Simulation summary

Task: estimate the DFT-r2SCAN result for VCuCl2F [P2/m, No. 10] (remark: not the ground state).
Answer: average distance from the Cl site to its 4 nearest neighbors 2.472 Å